Calculated properties

Q: What does HSE06 give for a complex of a B monovacancy and a N monovacancy in BN (boron nitride) (No. 216) (charge +1, spin 1/2, about Cs symmetry, nucleus: B with 4 N at 1.52 to 1.59 Å, 1.52 Å from the atom with the most spin) (remark: in a test radical the isotropic part was over 25% off the all-electron value)?
A: The ¹¹B Fermi contact term A_iso is -18.4 MHz and the ¹¹B anisotropic hyperfine constant b (A∥ = a + 2b) is 2.58 MHz.

Task: estimate the r2SCAN on HSE06 geometries result for an interstitial B atom in 4H-carborundum (No. 186) (4H polytype, charge 0, spin 1/2, about Cs symmetry, nucleus: B with 1 C at 1.39 Å and 2 Si at 1.87 to 1.90 Å, part of the defect, 1.39 Å from the atom with the most spin) (remark: this charge is never the stable one; in a test radical the isotropic part was over 25% off the all-electron value).
Answer: ¹¹B Fermi contact term A_iso -13.6 MHz and ¹¹B anisotropic hyperfine constant b (A∥ = a + 2b) 6.82 MHz